First-principles data

compound	symmetry	functional	result
LaY2GaC	P4/mmm, no. 123	DFT (r2SCAN)	mean Bader charge (La) 1.35 e; mean Bader charge (Y) 1.57 e; mean Bader charge (Ga) -2.21 e; mean Bader charge (C) -2.27 e
ZrNb2Al	Cmcm, no. 63	DFT (r2SCAN)	mean Bader charge (Zr) 1.09 e; mean Bader charge (Nb) -0.04 e; mean Bader charge (Al) -1.02 e